Calculated properties

amorphous SiO2 with 1.4 free OH per nm², etch step (*O)3Si(OH) + HF(g) → (*O)2SiF(OH) + *OH (HF breaking the Si-O back bond), at the Si that starts bonded to O at 1.62, O at 1.64, O at 1.64 and O at 1.66 Å, whose 1.64 Å bond breaks, 1.45 nm² cell by RPBE//r²SCAN+rVV10 (remark: r2SCAN+rVV10 missed its lab check on barriers; one patch of a glass that a learned potential made; one site of one small amorphous model; the surface is metastable, as it has a lower form) -> relative TS energy (separated reactants = 0) 1.10 eV, reverse barrier 0.80 eV
bare Ru(0001), reaction Hf(MeCp)2Me(OMe) → C14H19HfO* + H* (by C-H scission; Hf(MeCp)2Me(OMe) = methoxo(methyl)bis(methylcyclopentadienyl)hafnium) at a full inhibitor layer of aniline (bound by aniline → C6H6N* + ½ H2; 1.9 per nm²), 1.57 nm² cell by rev-vdW-DF2//r²SCAN+rVV10 (remark: not checked against measurements) -> E<sub>TS</sub> − E(separated reactants) -0.24 eV, ΔE‡ (from the adsorbed state) 0.66 eV, ΔE<sub>TS</sub>, inhibited minus uninhibited surface, each at its best site 1.49 eV, ΔE, separated reactants → adsorbed products -1.02 eV
silicon-rich hydrogenated amorphous silicon nitride (SiN:H) with 13% H (modelled as Si52N56H16), reaction Si-N + H2O → Si-OH + H-N of one molecule with one Si-N bond, mean over 3 typical bonds by PBE0-D3(BJ) on r²SCAN+rVV10 geometries (remark: barely checked against measurements; the glass is a bond-switching model; probably about 0.2 eV too low, to judge by coupled cluster on molecules; many such bonds gave no path; at some sites the attacked bond doesn't fully break) -> transition state energy E<sub>TS</sub> (referenced to the free gas and pristine glass) 1.35 eV
a-Si<sub>3</sub>N<sub>4</sub> slab terminated by NH<sub>2</sub> (4.3 nm⁻²) and NH (4.3 nm⁻²), reaction [C5H7O2]* + Ru(EtCp)2 → EtCp* + [C5H7O2]Ru(EtCp) (Ru(EtCp)2 = bis(ethylcyclopentadienyl)ruthenium) at a full inhibitor layer of acetylacetone (enol) (bound by Hacac + NH2* → C5H7O2* + NH3; 3.4 per nm²), less one molecule per cell,, 1.16 nm² supercell by r²SCAN+rVV10 (remark: not checked against measurements; from a constrained structure, not a true saddle; its edge-sharing tetrahedra may be unusually reactive; one patch of a glass that a learned potential made; the slab has a lower form) -> E<sub>TS</sub> − E(separated reactants) 5.78 eV, ΔE‡ (from the adsorbed state) 6.62 eV
hydroxylated m-ZrO<sub>2</sub>(-111), bridging OH coverage 4.5 nm⁻², reaction O-H* + Ru(tmm)(CO)3 → O-Ru(CO)3(tmm·H)* (Ru(tmm)(CO)3 = tricarbonyl(trimethylenemethane)ruthenium) at a full inhibitor layer of acetylacetone (enol) (bound by Hacac + OH* → C5H7O2* + H2O; 3.0 per nm²), 1.33 nm² supercell by optB88-vdW//r²SCAN+rVV10 (remark: not checked against measurements; from a constrained structure, not a true saddle) -> E<sub>TS</sub> − E(separated reactants) 2.84 eV, ΔE‡ (from the adsorbed state) 3.47 eV, ΔE<sub>TS</sub>, inhibited minus uninhibited surface, each at its best site 2.72 eV
amorphous Al<sub>2</sub>O<sub>3</sub> with 7.2 OH/nm², reaction [C8H17S]* + MoCl5 → Cl* + [C8H17S]MoCl4 at a full inhibitor layer of 1-octanethiol (bound by OctSH + OH* → C8H17S* + H2O; 4.5 per nm²), less one molecule per cell,, 1.11 nm² supercell by optB88-vdW//r²SCAN+rVV10 (remark: not checked against measurements; from a constrained structure, not a true saddle; one patch of a glass that a learned potential made; the slab has a lower form; the true top may be higher) -> E<sub>TS</sub> − E(separated reactants) -0.66 eV, ΔE‡ (from the adsorbed state) 0.66 eV
bare C54-TiSi2(001), reaction [C4H7O]* + Hf(NMe2)4 → NMe2* + [C4H7O]Hf(NMe2)3* (Hf(NMe2)4 = tetrakis(dimethylamido)hafnium) at a full inhibitor layer of butanal (bound by butanal → C4H7O* + H*; 3.8 per nm²), 1.57 nm² cell by rev-vdW-DF2//r²SCAN+rVV10 (remark: not checked against measurements; from a constrained structure, not a true saddle; the slab has a lower form) -> E<sub>TS</sub> − E(separated reactants) 0.86 eV, ΔE‡ (from the adsorbed state) 1.75 eV
amorphous HfO<sub>2</sub> with 6.7 OH/nm², reaction O-H* + Hf(NMe2)4 → O-Hf(NMe2)3* + HNMe2 (Hf(NMe2)4 = tetrakis(dimethylamido)hafnium) at a full inhibitor layer of trichloro(propyl)silane (bound by Si(nPr)Cl3 + H* → SiC3H7Cl2* + HCl; 2.5 per nm²), 1.19 nm² supercell by HSE06-D3(BJ)//r²SCAN+rVV10 (remark: not checked against measurements; a higher saddle may lie on the way; a surface atom is drawn up, over an unknown barrier; an unconfirmed saddle; one patch of a glass that a learned potential made) -> E<sub>TS</sub> − E(separated reactants) 0.98 eV, ΔE‡ (from the adsorbed state) 1.92 eV, ΔE<sub>TS</sub>, inhibited minus uninhibited surface, each at its best site 3.04 eV